Calculated properties

DFT (r2SCAN) gives a Na2WO4(3 1 0) slab (No. 227) a surface energy σ of 0.60 J/m2. DFT (r2SCAN) gives a Nb3Ge(1 3 0) slab (No. 86) a surface energy σ of 2.20 J/m2. DFT (r2SCAN) gives a Ti3ON(0 0 1) slab (No. 12) a surface energy σ of 1.99 J/m2. r2SCAN+rVV10 predicts that the (102) surface of Al2SbP (I-42d) has a surface energy σ of 0.91 J/m2. DFT (r2SCAN) predicts that the (100) surface of zinc-blende CdSe (F-43m) has a surface energy σ of 0.47 J/m2. DFT (r2SCAN) predicts that a NaInSn2(0 1 1) slab (No. 19) has a surface energy σ of 0.51 J/m2. DFT (r2SCAN) gives a Rb3AsS3(2 0 1) slab (No. 198) (remark: perhaps lowered by a distortion) a surface energy σ of 0.25 J/m2. DFT (r2SCAN) predicts that the (10-10) surface of Fe3Al2Ge (P-3m1) has a surface energy σ of 1.70 J/m2. DFT (r2SCAN) predicts that the (001) surface of Na4Sr2SiP4 (Cc) has a surface energy σ of 0.64 J/m2. DFT (r2SCAN) predicts that a NaCl-type ScSe(1 0 0) slab has a surface energy σ of 0.44 J/m2. DFT (r2SCAN) gives the (331) surface of Ni2TiIn (Fm-3m) (no spin) a surface energy σ of 1.84 J/m2. DFT (r2SCAN) gives an Y2ZnSi3(1 1 2) slab (No. 44) a surface energy σ of 1.07 J/m2.